Calculated properties

| Formula | Symmetry | Functional | Bulk modulus B0 [GPa] |
|---|---|---|---|
| Co5NiGa6 | Cmmm, #65 | PET-OMat-S (machine-learned potential) | 165 |
| NiVO4 | C2/m, #12 | SevenNet-0 (machine-learned potential) | 89 |
| SrLa3MgIn3 | R3m | PET-MAD-S 1.6 (machine-learned potential) | 40 |
| CaYS2 | C2/m, #12 | hybrid DFT (HSE06) | 78 |
| Rb2KAs | P63/mmc | SevenNet-0 (machine-learned potential) | 12 |
| Mn2Rh3Ge | P-3m1, #164 | MACE-MPA-0 (machine-learned potential) | 207 |
| ordered CuIn0.5Al0.5Te2 | I-42m, #121 | DFT (PBEsol) | 55 |
| Ti3W3Al2C4 | P3m1, #156 | DFT (PBEsol) | 214 |
| AlIn2B3P3Sb3 | P31m, #157 | DFT (r2SCAN) | 82 |
| Na2Li2SrP2 | R-3m, #166 | DFT (PBEsol) | 37 |
| Mg2HfGa5 | I4/mmm, #139 | DFT (PBEsol) | 78 |
| RuSbAs | P21/c, #14 | MACE-MPA-0 (machine-learned potential) | 127 |